Crystal; Symmetry; System; Functional; Remark; Result
orthorhombic AlGa3Ag4Ba2; C222, orthorhombic; -; MS-PBEl; -; density of states within about 0.4 eV of the Fermi level 0.575 states/eV per atom
CoPt; I41/amd; (101) surface, 10.0 Å film; DFT-HSE06; doubtful: it includes the strain energy of another functional's geometry; surface energy 1.7 J/m²
Mn5FeNi4; P4/m; neutral Fe-on-Mn antisite (8-fold site), 30-atom cell; r²SCAN+rVV10; doubtful: the cells may differ in a second way, such as a distortion that only some of them made, so their differences needn't come from the stated change; "density of states within about 0.4 eV of the Fermi level 0.478 states/eV per atom; spin polarisation near the Fermi level -32.87 %"
monoclinic Al7Rh2Ru5; P2/m, monoclinic; substitutional Sn on the Al site (site 3 of 4), 1 out of 14; DFT-HSE06; -; density of states within about 0.4 eV of the Fermi level 0.324 states/eV per atom